DFT results

PdPtSi2 (Pmc21, orthorhombic) by PET-MAD-S 1.6 (machine-learned potential) => bulk modulus B 160 GPa
Zn2HgCd2Te5 (Cm, monoclinic) by MACE-MPA-0 (machine-learned potential) => bulk modulus B 38 GPa
AlScN2 (P4/mmm, tetragonal) by LDA => bulk modulus B 239 GPa
Si3Ge2C3 (Fmm2, orthorhombic) by WC => bulk modulus B 159 GPa
InGaBAl3P6 (Cm) by GGA-PBEsol => bulk modulus B 88 GPa
SnZr2HfO8 (P-42m, tetragonal) by GGA-PBE => bulk modulus B 211 GPa
Si5Ge3 (P-43m, cubic) by GGA-PBEsol => bulk modulus B 84 GPa
GaIn3Se3S (Pm, monoclinic) by PBE+D3(BJ) => bulk modulus B 28 GPa
CdZn4SSe2Te2 (Cm, monoclinic) by PET-OMat-S (machine-learned potential) => bulk modulus B 49 GPa
MnZn3S4 (Pm-3m) by LDA => bulk modulus B 100 GPa
In2Ag2Te3Se (Fmm2, orthorhombic) by MACE-MPA-0 (machine-learned potential) => bulk modulus B 37 GPa
Ga3Al2InN6 (P31m) by SevenNet-l3i5 (machine-learned potential) => bulk modulus B 167 GPa
In3AlGaN2As3 (Cm) by MACE-MPA-0 (machine-learned potential) => bulk modulus B 72 GPa
Ge4TeS3 (Pm-3m, cubic) by PET-MAD-S 1.6 (machine-learned potential) => bulk modulus B 60 GPa
In4AsP3 (P-43m, cubic) by r²SCAN+rVV10 => bulk modulus B 67 GPa
FeCo3PtNi3 (Pmm2) by MACE-MPA-0 (machine-learned potential) => bulk modulus B 197 GPa
fcc elemental silver by r²SCAN => bulk modulus B 104 GPa [expt.: bulk modulus 103.6 GPa (fcc, 298 K)]
Sn2CoMnO6 (R3, rhombohedral) by PET-OMat-S (machine-learned potential) (remark: not the ground state) => bulk modulus B 158 GPa
Al7Ni (P-6m2, hexagonal) by PET-OMat-S (machine-learned potential) => bulk modulus B 84 GPa
Ga3InCd2O8 (R-3m, rhombohedral) by SevenNet-l3i5 (machine-learned potential) => bulk modulus B 149 GPa
SnSi3Ge4 (P-43m) by LDA => bulk modulus B 77 GPa
Al3GaSb4 (Pm, monoclinic) by PET-MAD-S 1.6 (machine-learned potential) => bulk modulus B 51 GPa
GeZnSnO4 (Imma, orthorhombic) by SevenNet-0 (machine-learned potential) => bulk modulus B 117 GPa
MgH2WO5 (P-1) by PET-OMAD-S (machine-learned potential) => bulk modulus B 53 GPa
MoSiC2 (P63mc) by PET-OMat-S (machine-learned potential) => bulk modulus B 202 GPa
rock-salt strontium selenide by GGA-PBEsol => bulk modulus B 45 GPa [expt.: bulk modulus 45 GPa]
MnFeNi2 (I-4m2) by MEAM (force field) (remark: not the ground state) => bulk modulus B 167 GPa
Al2InScO6 (R3, rhombohedral) by GGA-PBEsol => bulk modulus B 186 GPa
TiAsCl (P3m1, trigonal) by r²SCAN+rVV10 => bulk modulus B 32 GPa
PtAl2Th (Cmcm, orthorhombic) by MACE-MPA-0 (machine-learned potential) => bulk modulus B 110 GPa
spinel CdCr2S4 (Fd-3m) by PET-OMat-S (machine-learned potential) => bulk modulus B 77 GPa
Bi4ZnMgO12 (Pm, monoclinic) by GGA-PBEsol => bulk modulus B 91 GPa